First-principles data

crystal & case & method & remark & (+1/-1) transition level below the conduction band [eV] & (+1/-1) transition level above the valence band [eV] \\
\hline
one N atom replacing one O atom in a-InGaZnO$_{4}$ & first shell of the O site before the defect is introduced: Zn at 1.91 Å, In at 2.09, 2.18 and 2.27 Å & HISS & a learned potential made the glass; not checked against measurements, and a related check on crystals missed; one site in one model & 1.95 & 1.60 \\